First-principles data

## TiSnPtSe6 (Cm)
HSE06+D3(BJ) results
E_form: -0.70 eV/atom

## CoAuCu (P3m1), +2% biaxial strain in the (11-20) plane
r2SCAN results
mean density of states in a window of roughly ±0.2 eV centred on E_F: 0.660 states/eV per atom
average Fermi velocity: 4.467 10⁵ m/s
electron spin polarization in an energy window around E_F: -59.06 %
maximum local spin moment: 2.074 Bohr magnetons
elastic strain energy: 7.842 meV atom⁻¹
half-trace of the in-plane stress tensor (compression negative): 4.587 GPa

## SrSnP₂O₈ (C2/m)
MACE-MPA-0 (machine-learned potential) results
arithmetic mean of the Voigt and Reuss shear moduli: 42.59 GPa
VRH-averaged elastic modulus E: 105.8 GPa
Poisson's ratio ν_H in the Hill approximation: 0.241
speed of sound (longitudinal, polycrystalline): 5.643 km s⁻¹
shear sound speed (polycrystalline): 3.295 km s⁻¹
Debye temperature Θ_D from the average sound velocity: 451.6 K

## Ga₃Al₂P₂N₃ (R3m)
PET-MAD-S 1.6 (machine-learned potential) results
V/N: 14.3 Å^3/atom

## TaZrCrRu (P4mm)
HSE06 results
mean density of states in a window of roughly ±0.2 eV centred on E_F: 0.333 states/eV per atom
electron spin polarization in an energy window around E_F: -67.29 %
maximum local spin moment: 1.963 Bohr magnetons

## Na₃Li₃H₄At₂ (C222)
PET-MAD-S 1.6 (machine-learned potential) results
V/N: 17.9 Å^3/atom

## Hf₃S₃Se₂Te (P3m1)
rVV10 results
mean density of states in a window of roughly ±0.2 eV centred on E_F: 0.207 states/eV per atom
arithmetic mean of the Voigt and Reuss shear moduli: 22.28 GPa
VRH-averaged elastic modulus E: 55.35 GPa
C11: 111.1 GPa
C12: 22.92 GPa
C13: 12.15 GPa

## Ba₂Nb₂O₇ (C2/m), -1.5% uniaxial strain along [010]
evGW0@r2SCAN results
computed lowest direct band-gap energy E_dir: 5.955 eV

## KMg4As3 (R-3m), on the lattice of KMg4Sb3
DD-r2SCANH results
computed lowest direct band-gap energy E_dir: 1.276 eV

## Ca₂TeCl₂ (P3̄m1)
HSEsol results
computed bandgap energy: 3.51 eV

## Fe₃Se (Cmcm)
PBEsol+SOC results
magnetic moment per atom: 1.98 Bohr magnetons per atom

## Ge₄SF₆ (R3)
HSE06+D3(BJ) results
softest optical mode frequency at q = 0 (negative if unstable): 67.31 cm-1

## wurtzite GaP (P63mc), +3% biaxial strain in the (11-20) plane, other dimensions held
PBEsol results
elastic strain energy: 20.97 meV atom⁻¹
half-trace of the in-plane stress tensor (compression negative): 5.553 GPa

## MgLi4P2 (P42/mnm)
HSE06 results
computed bandgap energy: 0.69 eV

## SnGeSi6 (P-42m), +1.2% biaxial strain in the (001) plane
PET-OMAD-S (machine-learned potential) results
remark: without LO-TO splitting
highest optical phonon frequency at Γ: 459 cm-1

## Sc₃MgO (Pm3̄m)
r2SCAN results
ρ_calc: 3.237 g/cm³
average nearest-neighbor distance: 2.425 Å
a-axis lattice constant: 4.479 Å
average distance from the Mg site to its 12 nearest neighbors: 3.167 Å

## Y2NiAg (Amm2), +2.25% shear strain between [001] and [100]
PBEsol results
softest optical mode frequency at q = 0 (negative if unstable): 98.90 cm-1

## Heusler ScPd₂Sn (Fm3̄m), +3% uniaxial strain along [001], other dimensions held
PBEsol results
resistivity–mean free path product in the basal plane: 14.28 10⁻¹⁶ Ω m²
c-axis resistivity–mean free path product: 13.64 10⁻¹⁶ Ω m²
elastic strain energy: 7.220 meV atom⁻¹
uniaxial stress (+ tensile, − compressive): 4.359 GPa

## Mg2HgZnTe3Se (Pm)
r2SCAN+D3(BJ) results
electron effective mass: 0.14 m_0

## BaIr₂As₂ (I4/mmm)
PET-OMat-S (machine-learned potential) results
arithmetic mean of the Voigt and Reuss shear moduli: 38.31 GPa
VRH-averaged elastic modulus E: 99.43 GPa
C11: 166.9 GPa
C12: 59.08 GPa
C13: 54.60 GPa
C33: 95.60 GPa

## MgTiAgIn (P4mm)
PET-OMat-S (machine-learned potential) results
remark: without LO-TO splitting
highest optical phonon frequency at Γ: 217 cm-1

## SnGeO4 (P21212)
r2SCAN results
computed lowest direct band-gap energy E_dir: 2.244 eV

## Na₂TlInBr₄ (P2/m), -3% uniaxial strain along [100]
LDA results
V/N: 28.4 Å^3/atom

## NaSrIrH6 (P3m1)
DSH+SOC results
computed bandgap energy: 5.16 eV

## KNa₂Cu₃P₂ (R3̄m)
r2SCAN results
V/N: 19.4 Å^3/atom

## Cd₂ZnO₃ (Cc)
PBEsol results
softest optical mode frequency at q = 0 (negative if unstable): 51.11 cm-1

## BiIn2SbTe6 (Cm), +6.75% shear strain between [100] and [010]
r2SCAN+D3(BJ) results
softest optical mode frequency at q = 0 (negative if unstable): 30.99 cm-1

## CsClBr₆ (R3̄m)
PBEsol results
softest optical mode frequency at q = 0 (negative if unstable): -100.1 cm-1
direction-averaged optical dielectric constant: 5.037
long-wavelength refractive index n_∞ averaged over polarisation directions: 2.244

## LiTi₂IO₆ (R3)
PBEsol results
remark: without LO-TO splitting
highest optical phonon frequency at Γ: 738 cm-1

## Hf₆C (P3̄1m)
PET-MAD-S 1.6 (machine-learned potential) results
C44: 61.27 GPa
Poisson's ratio ν_H in the Hill approximation: 0.220
speed of sound (longitudinal, polycrystalline): 3.907 km s⁻¹
shear sound speed (polycrystalline): 2.341 km s⁻¹
Debye temperature Θ_D from the average sound velocity: 282.9 K

## Mg₂CaI₆ (C2/m)
HSE06+D3 results
softest optical mode frequency at q = 0 (negative if unstable): 34.51 cm-1

## Ti4O (Pm-3m)
MACE-MPA-0 (machine-learned potential) results
softest optical mode frequency at q = 0 (negative if unstable): 85.42 cm-1